Simulation summary

- Zr occupying an Al site at the coincidence-site-lattice Σ9 (221)[1-10] symmetric tilt boundary in CsCl-type NiAl, substituting on the most compressed Al site, one solute atom per 0.74 nm²: DFT-r2SCAN (remark: not checked against measurements) E_seg relative to a substitutional site in bulk NiAl (negative if bound) -0.64 eV
- anion dissociation (PbBr3⁻ → PbBr2 + Br⁻, gas phase): ωB97M-V//ωB97X-D3(BJ) (remark: not checked against measurements) dissociation energy (T = 0 K) 2.13 eV